HfCl4 adsorbed on a full inhibitor layer of bis(dimethylamino)dimethylsilane (bound by SiMe2(NMe2)2 + H* → SiC4H12N* + C2H7N; 2.1 per nm²) on amorphous SiO2 film surface with an areal OH density of 4.1/nm² (A = 1.45 nm² per cell) was studied in r2SCAN+rVV10 (remark: one patch of a glass that a learned potential made; the slab has a lower form), where its closest approach of the molecule's Cl to any surface H atom equals 2.38 Å, its shortest Hf–N distance between the molecule and an inhibitor (Hf in the molecule, N in the inhibitor) equals 2.51 Å, its closest approach of the molecule's Hf to any surface O atom equals 2.29 Å, its vertical position of the precursor's Hf atom relative to the topmost non-hydrogen atom of the unperturbed layer, positive above equals -0.4 Å and its net Bader charge on the adsorbed molecule equals -0.09 e.